Computed values

[harmonic transition-state theory on optB88-vdW//rev-vdW-DF2] the reaction CH3OH* + Cl* → CH3O* + HCl* on Mo(110) precovered with 5.3 Cl per nm², 1.12 nm² cell (remark: the same calculation in rev-vdW-DF2 missed its lab check on clean surfaces' barriers; the layer rearranges into a higher form than its reference, and a lower one may exist): log10 of the forward rate constant in s⁻¹ (200 °C, per site at unit coverages) = 5.1, log10 of the forward rate constant in s⁻¹ (300 °C, per site at unit coverages) = 6.6, log10 of the forward rate constant in s⁻¹ (400 °C, per site at unit coverages) = 7.6
[harmonic transition-state theory on r2SCAN+rVV10//rev-vdW-DF2] elementary step SiH₂I₂* → SiH₂I* + I* on the Co/Si-terminated CoSi(100) surface precovered by 3.2 Me-amd nm⁻², 1.56 nm² cell, Me-amd: N,N'-dimethylacetamidinate (remark: the same calculation in rev-vdW-DF2 missed its lab check on clean surfaces' barriers; it may split as it lands; the layer has a lower arrangement that the search missed; the saddle has no imaginary mode on a rigid slab; the saddle is mainly another motion than the bond's breaking; the slab's lower magnetic state isn't used): log10 of the forward rate constant in s⁻¹ (200 °C) = 8.5, log10 of the forward rate constant in s⁻¹ (300 °C) = 9.1, log10 of the forward rate constant in s⁻¹ (400 °C) = 9.5